Computed values

Mg₂ZrIn₃ (No. 65), (110) face by DFT-r2SCAN → electron work function 3.99 eV
InAsS3 (Cmc21) by HSEsol → high-frequency dielectric constant 8.38, frequency of the lowest-lying optic mode at the zone centre 29 cm^-1, highest optical phonon frequency for q → 0 including the nonanalytic term 370 cm^-1